DFT results

formula, symmetry, functional, remark, result
Cs2TlTa6Cl18, #148, r2SCAN+rVV10, -, Ta 5d-band center vs. VBM (occupied states) -3.26 eV; number of electrons in occupied 3p states per Cl atom 5.4; Cl 3p-band center vs. VBM (occupied states) -4.46 eV
Sr2PbTe3, Immm, r2SCAN+rVV10, -, electron DOS effective mass 1.0 m_0; effective density of states in the conduction band at room temperature 2.5e+19 cm⁻³; energy offset of the second conduction band from the first 1.17 eV; hole effective mass 0.28 m_0; DOS effective mass m*_DOS (holes) 2.5 m_0; valence band effective density of states N_v at room temperature 9.6e+19 cm⁻³
K2Pd3US6, #69, r²SCAN, -, opposite-spin valence band edge below the VBM 0.89 eV; fully spin-polarised energy range at the bottom of the conduction band 0.32 eV
ordered ZnTe0.125Se0.875, #216, r²SCAN, -, number of electrons in occupied 4p states per Se atom 5.2; Se 4p-band center vs. VBM (occupied states) -2.65 eV
RbKNpBr6, P-31c, r2SCAN+U, -, spontaneous magnetization 0.092 T
HfTi2Te4, #12, r2SCAN+rVV10, -, bulk resistivity times mean free path along the axis where the product is largest 87.6 ×10⁻¹⁶ Ω m²; spin polarisation of the current 19 %
RbNaGeF6, #149, r2SCAN + spin-orbit coupling, -, VB spin splitting 3 meV; magnitude of the conduction-band spin splitting 0.00 meV
ZrAsP, #129, r²SCAN, -, bulk resistivity times mean free path along the axis where the product is largest 67.7 ×10⁻¹⁶ Ω m²
NaMnF4, #14, r2SCAN+U, -, opposite-spin valence band edge below the VBM 2.16 eV; fully spin-polarised energy range at the bottom of the conduction band 1.75 eV
Mg2Pt5ZnSi2, #127, r²SCAN, -, "Re ε_r at 633 nm wavelength -1.2; optical dielectric constant (imaginary part, 633 nm) 16"
C5H10, P21/c, r2SCAN+rVV10, -, B_0 10 GPa
Ba6O5F, #12, r²SCAN, -, mean atomic volume 21.2 Å^3/atom
CuAl5Po8, C2, r2SCAN+rVV10, -, calculated bandgap energy 0.46 eV
Li3HoSb2, #164, HSE, 4f levels left out, calculated minimum direct band gap 1.38 eV
A-type yttrium oxide, -, r2SCAN shifted to the HSE06 gap, -, direct absorption onset at α = 1 μm⁻¹ 6.06 eV; calculated energy difference ΔE (absorption onset minus band gap) 0.32 eV; direct absorption onset at α = 10 μm⁻¹ 6.23 eV; direct absorption coefficient at 589 nm 0.00 per μm; maximum theoretical PV efficiency for a 0.5-micrometer-thick absorber (direct absorption only) 0.0 %
YAu4Si2, #65, r²SCAN, -, width of the hyperbolic region 0.00 eV; average interband contribution to Im(ε) in the 800–2500 nm range 33
NpS2I2, #12, r2SCAN+rVV10, -, DOS effective mass m*_DOS (holes) 3.8 m_0; valence band effective density of states N_v at room temperature 1.9e+20 cm⁻³; valence-band separation E_v1 − E_v2 within the VBM spin channel 0.07 eV
CrHf3S6, #148, r²SCAN, -, "unscreened plasma frequency 2.27 eV; v_F,rms 3.85 ×10⁵ m/s; λ × ρ_0 39.7 ×10⁻¹⁶ Ω m²; lowest free-carrier plasma energy 0.59 eV; highest plasma frequency ω_p in any direction 2.75 eV; product of resistivity and electron mean free path along the most favourable axis 27.2 ×10⁻¹⁶ Ω m²"
CaScIn4O8, R3m, r²SCAN, -, V_zz at the Ca nucleus 0.48 ×10²¹ V/m²; Ca-site field-gradient asymmetry parameter 0.00; Ca NQCC (absolute value) 0.470 MHz; maximum calcium nuclear quadrupole resonance (NQR) frequency 0.101 MHz; V_zz at the Sc nucleus -2.06 ×10²¹ V/m²; Sc-site field-gradient asymmetry parameter 0.00
PdPtB, #31, r²SCAN, -, mean Pd Bader volume 15.2 Å³; mean Pt Bader volume 17.5 Å³; mean B Bader volume 6.1 Å³
RbLaIn2Cl6, #146, r2SCAN+rVV10 shifted to the HSE06 gap, -, zero-frequency electronic refractive index 1.86; ε_∞ 3.46; optical constant n at 589 nm 1.92; optical birefringence (λ → ∞) 0.007; 589 nm birefringence 0.006; Abbe number 21
Ti3Zn7, #12, r²SCAN, -, elastic constant C11 209 GPa; elastic constant C12 75.4 GPa; elastic constant C13 55.1 GPa; elastic constant C22 181 GPa; elastic constant C23 81.0 GPa; elastic constant C33 177 GPa
CaCoAs2, #129, r²SCAN, -, Co NQCC (absolute value) 18.6 MHz; maximum cobalt nuclear quadrupole resonance (NQR) frequency 3.95 MHz
Sc6CrGa2, #189, r²SCAN, -, L* value 71; redness (a*) 4; colour coordinate b* 3; chroma C* 5
Ba2Zn2Ga2Cr7Sn2O22, #164, r2SCAN+U, -, B_0 151 GPa
HfMoGe, Pnma, r²SCAN, -, number of electrons in occupied 5d states per Hf atom 3.1; DOS-weighted average of E − E_F over occupied Hf 5d states -2.70 eV; number of electrons in occupied 4d states per Mo atom 5.3; DOS-weighted average of E − E_F over occupied Mo 4d states -2.71 eV; number of electrons in occupied 4s states per Ge atom 1.2; DOS-weighted average of E − E_F over occupied Ge 4s states -9.96 eV
Ba2AuTe3, #63, r2SCAN+rVV10, -, E_form -1.33 eV/atom
SrInMoF6, P-31c, r2SCAN+U, -, valence band effective density of states N_v at room temperature 6.3e+19 cm⁻³; valence-band separation E_v1 − E_v2 within the VBM spin channel 0.24 eV; ΔE to VB top of opposite spin 0.47 eV
NbRhIrZn, #119, r²SCAN, -, DOS at the Fermi level (SOC included) 0.33 per eV per atom; cohesive energy including spin-orbit coupling 5.46 eV/atom
BaRh5As3, Cmcm, r²SCAN, -, Im ε_inter at ħω = 0.5 eV 57; Im ε_inter at ħω = 0.75 eV 42; Im ε_inter at ħω = 1 eV 31; Im ε_inter at ħω = 1.25 eV 27; Im ε_inter at ħω = 1.5 eV 28; Im ε_inter at ħω = 2 eV 23
Tl6I5F, #12, r2SCAN+rVV10, -, number of electrons in occupied 2p states per F atom 5.6; F 2p-band center vs. VBM (occupied states) -3.32 eV
Ag3SiF8, #21, r²SCAN, -, "unscreened plasma frequency 0.76 eV; v_F,rms 0.93 ×10⁵ m/s; λ × ρ_0 92.9 ×10⁻¹⁶ Ω m²; lowest free-carrier plasma energy 0.19 eV; highest plasma frequency ω_p in any direction 1.08 eV; product of resistivity and electron mean free path along the most favourable axis 60.2 ×10⁻¹⁶ Ω m²"